Relaxed structures from a DFT study of interstitial Cu at the intrinsic stacking fault on (111) in AlSb (F-43m)

They can include metastable forms, forms that only their symmetry keeps from distorting, and reference structures, such as a clean host or a free molecule. Many lattices were held, and may come from another functional. Learned potentials proposed many of the starting structures, and made any amorphous part.

A periodic cell with the fault and a point defect at one site (96 Al, 1 Cu and 96 Sb atoms, charge +1), relaxed in r2SCAN:
193
Lattice="13.1117 -7.5701 0 0 15.1401 0 0 0 28.5801" pbc="T T T"
Sb 6.556 -3.784 2.66
Sb 10.924 -3.783 2.656
Sb -0.001 0.001 2.657
Sb 4.37 0.001 2.658
Sb 8.74 0.001 2.658
Sb 13.11 0.001 2.657
Sb 2.184 3.788 2.656
Sb 6.556 3.788 2.656
Sb 10.927 3.787 2.656
Sb 4.37 7.573 2.661
Sb 8.741 7.571 2.657
Sb 2.184 11.356 2.66
Al 8.741 -5.046 3.546
Al 13.109 -5.044 3.539
Al 2.184 -1.261 3.544
Al 6.556 -1.261 3.544
Al 10.925 -1.26 3.545
Al 4.37 2.526 3.54
Al 8.743 2.526 3.539
Al 13.11 2.524 3.546
Al 2.184 6.311 3.544
Al 6.556 6.311 3.544
Al 10.926 6.31 3.545
Al 4.37 10.096 3.547
Sb 8.741 -5.047 6.224
Sb 13.104 -5.041 6.215
Sb 2.183 -1.261 6.222
Sb 6.557 -1.261 6.222
Sb 10.925 -1.26 6.222
Sb 4.37 2.527 6.218
Sb 8.747 2.529 6.215
Sb 13.11 2.523 6.224
Sb 2.184 6.311 6.221
Sb 6.556 6.311 6.221
Sb 10.926 6.31 6.222
Sb 4.37 10.094 6.225
Al 10.926 -6.309 7.111
Al 4.37 -2.521 7.105
Al 8.742 -2.524 7.109
Al 2.177 1.268 7.088
Al 6.562 1.268 7.088
Al 10.925 1.261 7.111
Al -0.001 5.05 7.107
Al 8.74 5.05 7.107
Al 13.11 5.046 7.109
Al 4.37 5.05 7.104
Al 2.184 8.833 7.11
Al 6.556 8.833 7.11
Sb 10.927 -6.31 9.791
Sb 8.742 -2.527 9.789
Sb 13.107 -2.517 9.785
Sb 2.155 1.283 9.767
Sb 6.583 1.283 9.768
Sb 10.923 1.26 9.791
Sb 13.108 5.043 9.789
Sb 4.369 5.052 9.782
Sb 8.743 5.052 9.785
Sb 2.185 8.833 9.788
Sb 6.554 8.833 9.788
Sb 4.369 12.613 9.79
Al 4.369 0.036 10.543
Al 6.56 -3.787 10.685
Al 10.929 -3.787 10.683
Al 8.743 -0.008 10.687
Al 2.183 3.8 10.676
Al 6.556 3.8 10.676
Al 10.922 3.783 10.683
Al -0.001 7.573 10.684
Al 4.37 7.573 10.683
Al 8.74 7.573 10.684
Al 13.108 7.562 10.687
Al 2.179 11.353 10.685
Sb 4.367 -0.089 13.26
Sb 10.929 -3.801 13.372
Sb 8.74 -0.026 13.384
Sb 13.106 -0.017 13.374
Sb 2.186 3.779 13.368
Sb 6.551 3.778 13.368
Sb 10.92 3.769 13.372
Sb 13.108 7.543 13.383
Sb 4.369 7.559 13.372
Sb 8.743 7.553 13.374
Sb 2.177 11.327 13.375
Sb 6.56 11.327 13.375
Al 2.17 1.257 14.244
Al 6.563 1.256 14.244
Al 8.741 -2.552 14.275
Al 13.107 -2.537 14.279
Al 10.925 1.249 14.278
Al 4.369 5.04 14.271
Al 8.742 5.032 14.279
Al 13.108 5.017 14.275
Al 2.18 8.807 14.28
Al 6.558 8.807 14.28
Al 10.923 8.819 14.278
Al 4.369 12.558 14.281
Cu 4.36 0.83 15.653
Sb 8.743 -2.564 16.958
Sb 13.108 -2.524 16.966
Sb 2.157 1.29 17.01
Sb 6.574 1.288 17.008
Sb 10.917 1.252 16.964
Sb 8.742 5.045 16.965
Sb 13.107 5.005 16.958
Sb 4.369 5.059 16.957
Sb 2.182 8.822 16.966
Sb 6.556 8.822 16.966
Sb 10.931 8.823 16.964
Sb 4.369 12.608 16.978
Al 10.938 -3.799 17.875
Al 8.769 -0.062 17.861
Al 13.107 -0.002 17.871
Al 2.193 3.833 17.887
Al 6.546 3.831 17.886
Al 10.912 3.771 17.875
Al 13.078 7.507 17.862
Al 4.369 7.576 17.873
Al 8.742 7.567 17.871
Al 2.182 11.337 17.875
Al 6.557 11.337 17.875
Al 4.367 -0.049 17.997
Sb 10.923 -3.785 20.543
Sb 0.003 0.002 20.533
Sb 8.735 0.002 20.532
Sb 13.109 0.001 20.542
Sb 10.927 3.784 20.543
Sb 4.369 7.57 20.543
Sb 8.742 7.571 20.541
Sb 2.185 11.349 20.545
Sb 6.553 11.349 20.544
Sb 4.369 0.008 20.629
Sb 2.18 3.795 20.553
Sb 6.558 3.794 20.552
Al 13.107 -5.045 21.435
Al 10.925 -1.261 21.432
Al 8.743 2.525 21.435
Al 13.109 2.521 21.439
Al 2.183 6.319 21.444
Al 6.556 6.318 21.443
Al 10.926 6.309 21.433
Al 4.37 10.09 21.442
Al 8.741 10.091 21.439
Al 6.573 -1.276 21.452
Al 4.37 2.556 21.456
Al 2.166 13.864 21.452
Sb 8.74 -5.047 24.11
Sb 13.11 -5.048 24.107
Sb 6.558 -1.264 24.12
Sb 10.923 -1.261 24.105
Sb 4.37 2.529 24.123
Sb 8.741 2.522 24.107
Sb 2.184 6.311 24.114
Sb 6.556 6.311 24.114
Sb 10.928 6.309 24.106
Sb -0.001 10.093 24.11
Sb 4.37 10.092 24.113
Sb 2.181 13.877 24.12
Al 10.925 -6.309 25
Al 8.744 -2.526 25.005
Al 13.109 -2.523 24.997
Al 2.182 1.263 25.004
Al 6.557 1.263 25.004
Al 10.926 1.261 25
Al 8.742 5.047 24.997
Al 13.107 5.044 25.006
Al 4.37 5.054 25.008
Al 2.184 8.834 25.005
Al 6.556 8.833 25.005
Al 4.37 12.614 25.004
Sb 10.926 -6.308 27.673
Sb 4.37 -2.523 27.677
Sb 8.741 -2.523 27.677
Sb 13.109 -2.523 27.671
Sb 2.184 1.263 27.676
Sb 6.556 1.263 27.676
Sb 10.925 1.262 27.673
Sb 8.742 5.047 27.671
Sb 13.11 5.047 27.677
Sb 4.37 5.051 27.679
Sb 2.184 8.833 27.677
Sb 6.555 8.833 27.677
Al 6.556 -3.784 28.565
Al 10.926 -3.785 28.562
Al -0.001 0.001 28.563
Al 4.37 0.001 28.563
Al 8.741 0.001 28.563
Al 13.11 0 28.562
Al 2.183 3.787 28.561
Al 6.556 3.787 28.561
Al 10.925 3.785 28.562
Al 4.37 7.574 28.566
Al 8.741 7.57 28.562
Al 2.184 11.356 28.565

A periodic cell with the fault and a point defect at one site (96 Al, 1 Cu and 96 Sb atoms, charge +1), relaxed in r2SCAN:
193
Lattice="13.1117 -7.5701 0 0 15.1401 0 0 0 28.5801" pbc="T T T"
Sb 2.191 3.79 2.647
Sb 6.551 -3.782 2.654
Sb 10.924 -3.782 2.653
Sb -0.001 0 2.653
Sb 4.37 0 2.658
Sb 8.738 0.002 2.657
Sb 13.109 0.002 2.658
Sb 6.554 3.785 2.654
Sb 10.925 3.782 2.653
Sb 4.368 7.572 2.654
Sb 8.737 7.57 2.652
Sb 2.184 11.355 2.657
Al 8.736 -5.045 3.53
Al 2.184 -1.262 3.541
Al 6.556 -1.261 3.547
Al 10.924 -1.26 3.541
Al 0.006 2.529 3.519
Al 4.37 2.523 3.542
Al 8.739 2.525 3.544
Al 2.183 6.311 3.541
Al 6.552 6.308 3.538
Al 10.924 6.306 3.53
Al -0.001 10.096 3.546
Al 4.369 10.094 3.544
Sb 8.73 -5.039 6.213
Sb 2.189 -1.264 6.221
Sb 6.56 -1.261 6.227
Sb 10.926 -1.257 6.221
Sb 0.042 2.548 6.198
Sb 4.379 2.525 6.221
Sb 8.744 2.526 6.223
Sb 2.19 6.315 6.221
Sb 6.552 6.306 6.217
Sb 10.927 6.295 6.213
Sb 0.002 10.097 6.227
Sb 4.375 10.095 6.223
Al 10.957 -6.29 6.968
Al 4.374 -2.523 7.111
Al 8.746 -2.519 7.115
Al 2.201 1.256 7.106
Al 6.561 1.263 7.113
Al 10.928 1.265 7.111
Al 4.369 5.046 7.111
Al 8.732 5.049 7.11
Al 0.003 5.064 7.106
Al 2.189 8.836 7.113
Al 6.553 8.823 7.11
Al 0.006 12.62 7.115
Sb 10.862 8.793 9.671
Sb 8.723 -2.533 9.799
Sb 2.187 1.264 9.786
Sb 6.552 1.253 9.79
Sb 10.922 1.252 9.788
Sb 0.004 5.045 9.785
Sb 4.369 5.044 9.788
Sb 8.728 5.032 9.788
Sb 13.096 5.034 9.799
Sb 2.177 8.829 9.79
Sb 6.537 8.825 9.788
Sb 4.361 12.615 9.788
Al 10.923 -3.774 10.656
Al 4.369 -0.006 10.692
Al 8.738 -0.003 10.692
Al 13.107 -0.001 10.692
Al 2.187 3.785 10.685
Al 6.545 3.773 10.693
Al 10.909 3.771 10.687
Al 8.702 7.546 10.691
Al 4.356 7.564 10.693
Al 6.536 11.344 10.688
Al 2.182 11.351 10.692
Al 0.01 15.13 10.655
Cu 11.642 -5.898 12.067
Sb 10.945 -3.749 13.42
Sb 0.042 -0.005 13.419
Sb 4.377 -0.001 13.379
Sb 8.745 -0.009 13.378
Sb 2.202 3.792 13.372
Sb 6.555 3.779 13.379
Sb 10.899 3.764 13.371
Sb 0.004 7.573 13.379
Sb 4.367 7.568 13.379
Sb 8.741 7.568 13.389
Sb 6.525 11.337 13.371
Sb 2.181 11.359 13.377
Al 4.359 -2.517 14.296
Al 8.679 -2.527 14.28
Al 10.928 1.246 14.295
Al 2.227 1.293 14.307
Al 6.561 1.258 14.291
Al 8.732 5.037 14.293
Al 13.08 4.992 14.28
Al 0.05 5.064 14.307
Al 4.381 5.05 14.292
Al 2.187 8.835 14.29
Al 6.545 8.825 14.293
Al 10.89 8.809 14.416
Sb 4.374 -2.522 16.975
Sb 8.744 -2.528 16.963
Sb 2.2 1.267 16.984
Sb 6.562 1.261 16.973
Sb 10.931 1.261 16.975
Sb 4.376 5.047 16.974
Sb 8.742 5.044 16.974
Sb 0.014 5.053 16.984
Sb 2.189 8.834 16.972
Sb 6.555 8.83 16.974
Sb 0 12.618 16.962
Sb 10.935 -6.305 17.058
Al 6.558 -3.787 17.87
Al 10.934 -3.758 17.884
Al 0.029 -0.01 17.883
Al 4.383 -0.002 17.876
Al 8.745 -0.001 17.867
Al 2.197 3.789 17.883
Al 6.557 3.783 17.872
Al 10.928 3.785 17.87
Al 0.006 7.578 17.876
Al 4.37 7.569 17.872
Al 8.724 7.558 17.885
Al 2.188 11.356 17.867
Sb 6.554 -3.785 20.541
Sb 4.371 -0.001 20.546
Sb 8.74 -0.004 20.539
Sb 6.555 3.783 20.542
Sb 10.925 3.783 20.541
Sb 0 7.571 20.546
Sb 4.369 7.569 20.543
Sb 2.182 11.356 20.539
Sb 10.925 -3.78 20.551
Sb 2.187 3.786 20.551
Sb 8.737 7.567 20.552
Sb 0.004 15.136 20.551
Al 8.738 -5.046 21.435
Al 2.189 -1.265 21.439
Al 6.556 -1.263 21.435
Al 10.926 -1.257 21.439
Al 0.001 2.524 21.435
Al 4.372 2.522 21.438
Al 8.74 2.52 21.431
Al 2.185 6.31 21.437
Al 6.551 6.305 21.438
Al 10.926 6.305 21.435
Al -0.001 10.094 21.435
Al 4.367 10.093 21.431
Sb 13.107 -5.048 24.108
Sb 6.552 -1.263 24.108
Sb 10.921 -1.261 24.111
Sb 4.367 2.522 24.11
Sb 8.737 2.521 24.105
Sb 13.107 2.523 24.108
Sb 2.181 6.308 24.11
Sb 6.551 6.307 24.109
Sb 10.923 6.307 24.108
Sb 4.365 10.093 24.105
Sb 8.736 10.093 24.108
Sb 2.182 13.877 24.111
Al 8.737 -2.523 24.997
Al 13.107 -2.523 24.997
Al 2.182 1.261 24.997
Al 6.552 1.26 24.997
Al 10.922 1.262 24.998
Al 4.367 5.046 24.997
Al 8.737 5.045 24.995
Al 13.108 5.045 24.997
Al 2.181 8.832 24.997
Al 6.55 8.832 24.995
Al 10.922 8.831 24.995
Al 4.367 12.615 24.998
Sb 8.736 -2.523 27.672
Sb 13.107 -2.522 27.671
Sb 2.182 1.261 27.672
Sb 6.551 1.261 27.672
Sb 10.921 1.261 27.672
Sb 4.368 5.048 27.67
Sb 8.737 5.046 27.67
Sb 13.108 5.046 27.672
Sb 2.18 8.832 27.672
Sb 6.55 8.832 27.67
Sb 10.922 8.832 27.67
Sb 4.365 12.617 27.672
Al 10.922 -3.785 28.555
Al 4.367 -0.001 28.56
Al 8.736 0 28.56
Al 13.107 0.001 28.56
Al 2.184 3.787 28.552
Al 6.552 3.784 28.558
Al 10.922 3.784 28.557
Al 4.366 7.571 28.558
Al 8.736 7.57 28.554
Al 13.108 7.57 28.555
Al 2.181 11.355 28.56
Al 6.551 11.356 28.557

A periodic cell with the fault and a point defect at one site (96 Al, 1 Cu and 96 Sb atoms, charge +1), relaxed in r2SCAN:
193
Lattice="13.1117 -7.5701 0 0 15.1401 0 0 0 28.5801" pbc="T T T"
Sb 10.919 -3.78 2.647
Sb 6.556 -3.786 2.654
Sb 4.373 -0.001 2.652
Sb 8.742 0.001 2.654
Sb 2.186 3.787 2.653
Sb 6.56 3.787 2.653
Sb 10.927 3.784 2.657
Sb 0.001 7.572 2.658
Sb 4.372 7.57 2.657
Sb 8.741 7.568 2.658
Sb 2.186 11.351 2.653
Sb -0.001 15.139 2.653
Al 13.105 -5.042 3.518
Al 6.559 -1.263 3.538
Al 10.928 -1.26 3.541
Al 4.375 2.525 3.529
Al 8.742 2.522 3.544
Al 2.187 6.309 3.541
Al 6.555 6.308 3.546
Al 10.927 6.307 3.541
Al 0 10.095 3.546
Al 4.372 10.093 3.544
Al 8.741 10.092 3.541
Al 2.187 13.874 3.529
Sb 13.074 -5.024 6.198
Sb 6.563 -1.266 6.217
Sb 10.925 -1.257 6.221
Sb 4.386 2.53 6.212
Sb 8.741 2.523 6.223
Sb 2.19 6.311 6.221
Sb 6.556 6.307 6.227
Sb 10.927 6.304 6.221
Sb 0.001 10.095 6.227
Sb 4.371 10.094 6.223
Sb 8.737 10.092 6.221
Sb 2.188 13.862 6.212
Al 2.16 1.277 6.964
Al 4.384 -2.524 7.111
Al 8.747 -2.526 7.111
Al 6.563 1.251 7.11
Al 10.927 1.264 7.113
Al 4.369 5.049 7.116
Al 8.742 5.044 7.111
Al 13.11 5.048 7.116
Al 0.002 5.062 7.107
Al 2.188 8.833 7.111
Al 6.555 8.83 7.113
Al 10.915 8.823 7.107
Sb 2.256 1.221 9.667
Sb 10.934 -6.309 9.787
Sb 8.75 -2.529 9.788
Sb 6.581 1.253 9.789
Sb 10.942 1.256 9.79
Sb 0.004 5.041 9.786
Sb 4.395 5.035 9.8
Sb 8.758 5.042 9.788
Sb 2.197 8.819 9.788
Sb 6.568 8.82 9.79
Sb 0.022 12.602 9.8
Sb 4.391 12.599 9.789
Al 10.932 -3.788 10.685
Al 4.416 -0.026 10.69
Al 8.763 -0.009 10.693
Al 2.196 3.79 10.659
Al 6.583 3.773 10.688
Al 10.938 3.778 10.692
Al 0.013 7.566 10.692
Al 4.382 7.564 10.692
Al 8.752 7.561 10.692
Al 2.21 11.338 10.688
Al 6.574 11.34 10.693
Al 0.001 15.129 10.658
Cu 1.514 1.65 12.077
Sb 10.917 -3.78 13.372
Sb 4.376 -0.004 13.39
Sb 8.75 -0.004 13.379
Sb 2.174 3.817 13.422
Sb 6.593 3.767 13.372
Sb 10.938 3.787 13.378
Sb 0.002 7.571 13.379
Sb 4.374 7.56 13.378
Sb 8.742 7.567 13.379
Sb 13.079 7.564 13.422
Sb 2.219 11.332 13.372
Sb 6.563 11.348 13.379
Al 10.892 -6.278 14.306
Al 8.737 -2.522 14.292
Al 13.068 -2.509 14.306
Al 6.573 1.254 14.293
Al 10.931 1.262 14.291
Al 4.438 5.042 14.28
Al 8.759 5.051 14.295
Al 2.19 8.813 14.295
Al 6.557 8.827 14.291
Al 0.038 12.561 14.28
Al 4.385 12.605 14.293
Al 2.23 1.236 14.428
Sb 10.917 -6.303 16.983
Sb 4.373 -2.526 16.974
Sb 8.74 -2.523 16.974
Sb 13.102 -2.517 16.984
Sb 6.56 1.261 16.974
Sb 10.926 1.263 16.972
Sb 4.373 5.044 16.963
Sb 8.742 5.048 16.975
Sb 2.185 8.831 16.975
Sb 6.555 8.832 16.972
Sb 0.004 12.617 16.963
Sb 2.181 1.265 17.067
Al 6.559 -3.787 17.872
Al 10.92 -3.781 17.882
Al 4.393 -0.013 17.888
Al 8.744 -0.001 17.872
Al 13.109 0.008 17.876
Al 2.183 3.815 17.885
Al 6.558 3.784 17.871
Al 10.927 3.785 17.867
Al 4.371 7.571 17.867
Al 8.734 7.569 17.876
Al 13.086 7.558 17.885
Al 2.188 11.355 17.871
Sb 6.556 -3.785 20.543
Sb 8.741 0.001 20.543
Sb 6.556 3.786 20.541
Sb 10.928 3.787 20.539
Sb -0.001 7.572 20.546
Sb 4.37 7.568 20.539
Sb 8.739 7.57 20.546
Sb 2.185 11.355 20.541
Sb 10.924 -3.783 20.55
Sb 4.374 -0.001 20.554
Sb 2.186 3.792 20.553
Sb 13.106 7.567 20.553
Al 13.11 -5.045 21.435
Al 6.56 -1.264 21.439
Al 10.926 -1.259 21.437
Al 4.373 2.526 21.436
Al 8.743 2.524 21.431
Al 2.185 6.315 21.44
Al 6.555 6.309 21.435
Al 10.92 6.306 21.44
Al -0.001 10.095 21.435
Al 4.371 10.092 21.431
Al 8.739 10.093 21.437
Al 2.185 13.876 21.436
Sb 8.74 -5.046 24.11
Sb 2.184 -1.262 24.108
Sb 6.556 -1.261 24.11
Sb 10.926 -1.26 24.11
Sb 0 2.524 24.108
Sb 4.371 2.525 24.109
Sb 8.742 2.525 24.105
Sb 2.185 6.311 24.111
Sb 6.555 6.309 24.108
Sb 10.925 6.308 24.111
Sb 0 10.094 24.108
Sb 4.37 10.093 24.105
Al 10.925 -6.308 24.997
Al 4.37 -2.524 24.995
Al 8.741 -2.523 24.997
Al 2.185 1.262 24.996
Al 6.557 1.263 24.995
Al 10.926 1.263 24.997
Al 0 5.048 24.997
Al 4.371 5.048 24.997
Al 8.74 5.046 24.998
Al 2.185 8.834 24.998
Al 6.555 8.832 24.997
Al -0.001 12.617 24.998
Sb 10.925 -6.308 27.672
Sb 4.37 -2.524 27.67
Sb 8.739 -2.522 27.67
Sb 2.185 1.262 27.671
Sb 6.557 1.263 27.67
Sb 10.927 1.263 27.672
Sb 0 5.048 27.671
Sb 4.371 5.048 27.672
Sb 8.742 5.047 27.672
Sb 2.186 8.832 27.672
Sb 6.556 8.831 27.672
Sb -0.001 12.616 27.672
Al 6.555 -3.785 28.558
Al 10.924 -3.783 28.552
Al 0 0 28.555
Al 4.371 0 28.555
Al 8.742 0.001 28.558
Al 2.186 3.786 28.555
Al 6.557 3.786 28.557
Al 10.926 3.785 28.56
Al 0 7.571 28.56
Al 4.371 7.571 28.56
Al 8.741 7.57 28.56
Al 2.185 11.355 28.557

A periodic cell with the fault and a point defect at one site (96 Al, 1 Cu and 96 Sb atoms, charge +1), relaxed in r2SCAN:
193
Lattice="13.1117 -7.5701 0 0 15.1401 0 0 0 28.5801" pbc="T T T"
Al 4.335 -0.026 0.007
Al 2.144 3.768 0.007
Al 6.583 3.801 0.035
Al 10.934 3.794 -0.003
Al 8.752 7.573 -0.003
Sb 10.917 -3.788 2.666
Sb 4.361 -0.009 2.674
Sb 8.735 0.001 2.662
Sb 13.105 0 2.666
Sb 2.172 3.782 2.674
Sb 6.539 3.776 2.691
Sb 10.923 3.786 2.667
Sb 4.368 7.565 2.662
Sb 8.739 7.568 2.667
Sb 13.107 7.568 2.667
Sb 2.178 11.35 2.666
Sb 6.551 11.35 2.666
Al 13.098 -5.052 3.565
Al 6.551 -1.269 3.557
Al 10.922 -1.266 3.558
Al 4.348 2.511 3.568
Al 8.744 2.522 3.561
Al 13.106 2.521 3.563
Al 2.176 6.309 3.557
Al 6.555 6.312 3.561
Al 10.923 6.307 3.563
Al 4.364 10.093 3.558
Al 8.736 10.09 3.563
Al 2.174 13.87 3.564
Sb 13.107 -5.048 6.235
Sb 6.555 -1.262 6.229
Sb 10.922 -1.262 6.23
Sb 4.365 2.521 6.237
Sb 8.737 2.523 6.232
Sb 13.108 2.522 6.233
Sb 2.184 6.309 6.229
Sb 6.553 6.306 6.232
Sb 10.924 6.308 6.234
Sb 4.367 10.091 6.23
Sb 8.737 10.092 6.233
Sb 2.181 13.876 6.235
Al 8.739 -2.525 7.123
Al 13.109 -2.523 7.12
Al 2.179 1.259 7.125
Al 6.553 1.26 7.123
Al 10.923 1.261 7.123
Al 4.367 5.046 7.123
Al 8.739 5.047 7.123
Al 13.108 5.045 7.125
Al 2.182 8.832 7.123
Al 6.553 8.831 7.123
Al 10.922 8.831 7.125
Al 4.369 12.615 7.12
Sb 10.925 -6.307 9.797
Sb 4.371 -2.523 9.793
Sb 8.74 -2.523 9.795
Sb 2.183 1.262 9.797
Sb 6.555 1.262 9.795
Sb 10.925 1.262 9.795
Sb -0.001 5.048 9.793
Sb 4.369 5.047 9.795
Sb 8.74 5.047 9.795
Sb 2.184 8.832 9.795
Sb 6.554 8.832 9.795
Sb -0.001 12.617 9.797
Al 13.11 -7.57 10.692
Al 6.555 -3.784 10.69
Al 10.926 -3.783 10.69
Al 4.37 0 10.689
Al 8.74 0 10.69
Al 2.184 3.786 10.689
Al 6.555 3.786 10.69
Al 10.926 3.785 10.69
Al -0.001 7.571 10.69
Al 4.369 7.571 10.69
Al 8.74 7.571 10.69
Al 2.186 11.356 10.69
Sb 6.556 -3.783 13.376
Sb 10.928 -3.782 13.376
Sb 0 0.002 13.377
Sb 4.371 0.002 13.376
Sb 8.741 0.001 13.376
Sb 2.186 3.786 13.376
Sb 6.557 3.787 13.376
Sb 10.928 3.786 13.375
Sb 0 7.572 13.376
Sb 4.371 7.572 13.376
Sb 8.741 7.573 13.375
Sb 2.187 11.357 13.376
Al 10.927 -6.306 14.272
Al 4.372 -2.521 14.273
Al 8.742 -2.522 14.272
Al 2.185 1.263 14.272
Al 6.556 1.263 14.271
Al 10.927 1.263 14.272
Al 0.002 5.049 14.273
Al 4.371 5.048 14.271
Al 8.743 5.049 14.268
Al 2.185 8.834 14.272
Al 6.556 8.833 14.272
Al 0.001 12.618 14.272
Sb 10.928 -6.305 16.959
Sb 4.374 -2.519 16.962
Sb 8.744 -2.522 16.96
Sb 2.185 1.263 16.961
Sb 6.558 1.263 16.96
Sb 10.929 1.263 16.961
Sb 0.004 5.049 16.962
Sb 4.372 5.05 16.96
Sb 8.749 5.053 16.955
Sb 2.187 8.836 16.96
Sb 6.557 8.835 16.961
Sb 0.002 12.619 16.959
Al 6.559 -3.782 17.85
Al 10.93 -3.782 17.849
Al -0.001 0.001 17.849
Al 4.372 0.005 17.849
Al 8.744 0.001 17.849
Al 2.189 3.786 17.849
Al 6.563 3.791 17.834
Al 10.93 3.787 17.849
Al 0.003 7.573 17.85
Al 4.372 7.574 17.849
Al 8.743 7.575 17.849
Al 2.188 11.359 17.849
Sb 6.56 -3.783 20.528
Sb 10.934 -3.781 20.526
Sb 4.372 0.002 20.534
Sb 8.745 -0.001 20.528
Sb 2.187 3.787 20.533
Sb 6.592 3.807 20.514
Sb 10.936 3.788 20.527
Sb 0.003 7.575 20.528
Sb 4.37 7.576 20.528
Sb 8.747 7.579 20.527
Sb 13.108 7.569 20.528
Sb 2.191 11.362 20.526
Al 4.408 2.546 21.346
Al 8.749 -5.039 21.414
Al 2.18 -1.257 21.418
Al 6.56 -1.26 21.412
Al 10.932 -1.261 21.415
Al 0 2.518 21.418
Al 8.757 2.52 21.411
Al 2.188 6.313 21.412
Al 6.56 6.326 21.411
Al 10.924 6.308 21.42
Al 0.009 10.098 21.414
Al 4.373 10.1 21.415
Sb 13.096 -5.052 24.097
Sb 8.741 -5.044 24.092
Sb 6.538 -1.292 24.095
Sb 10.92 -1.263 24.094
Sb 4.329 2.5 24.06
Sb 8.748 2.522 24.093
Sb 2.15 6.309 24.095
Sb 6.557 6.316 24.094
Sb 10.917 6.304 24.1
Sb 0.002 10.094 24.092
Sb 4.365 10.09 24.094
Sb 2.172 13.869 24.096
Al 8.742 -2.525 24.992
Al 13.09 -2.537 25.001
Al 2.144 1.239 25.005
Al 6.584 1.22 24.962
Al 10.936 1.257 24.982
Al 8.734 5.044 24.995
Al 13.099 5.041 24.995
Al 4.348 5.093 24.963
Al 2.183 8.834 24.992
Al 6.556 8.843 24.981
Al 10.914 8.825 24.996
Al 4.347 12.606 25
Cu 5.481 3.165 26.331
Sb 10.928 -6.307 27.671
Sb 8.738 -2.516 27.668
Sb 13.096 -2.524 27.674
Sb 6.564 1.207 27.707
Sb 2.178 1.258 27.675
Sb 10.963 1.283 27.656
Sb 4.327 5.081 27.708
Sb 8.746 5.05 27.673
Sb 2.189 8.826 27.668
Sb 6.591 8.854 27.656
Sb 0.001 12.619 27.671
Sb 4.362 12.604 27.674
Al 6.556 -3.771 28.577
Al 10.917 -3.788 28.576
Al 8.829 -0.005 28.575
Al 0.012 7.564 28.577
Al 4.41 7.65 28.575
Al 13.103 7.566 28.577
Al 2.177 11.349 28.576
